At the r2SCAN meta-GGA level, Br bound to a monovacancy in ruthenium metal (Ru) in P6_3/mmc (Br coordinated by 12 Ru) shows a vibrational energy ħω of Br in the fixed host (lowest of three modes) of 11 meV, a vibrational energy ħω of Br in the fixed host (middle of three modes) of 11 meV and a vibrational energy ħω of Br in the fixed host (highest of three modes) of 15 meV.